PBE run on NaBiTi2O6 (sodium bismuth titanate) (space group C2/m), -2% biaxial strain in the (100) plane finished: effective mass of electrons = 1.58 m_0
r2SCAN+rVV10 run on ordered Ge0.1Si0.9 (space group R3m) finished: effective mass of electrons = 0.27 m_0
rev-vdW-DF2 run on PbHfO3 (space group P4mm) finished: effective mass of electrons = 0.31 m_0
PBEsol+D3(BJ) run on KCuH2O2 (space group C2) finished: effective mass of electrons = 0.81 m_0